Computed values

r2SCAN predicts that Al2Ag7Mg2 [Imm2, orthorhombic] has a wavelength (dip in reflectance) of 600 nm and a reflectance (dip in reflectance) of 68 %.
r2SCAN gives PdZnHgF6 [P-31c, trigonal] a largest spin moment within a sphere of 1.41 μB.